Computed values

- GdCoGe3 [I4mm]: PBEsol+SOC density of states within about 0.2 eV of the Fermi level 0.413 states/eV per atom, largest spin moment on one atom 6.684 μB, largest orbital moment on one atom, in size 0.106 μB
- BaSeP2O8 [C2/m]: BEEF-vdW volume 14 Å³ per atom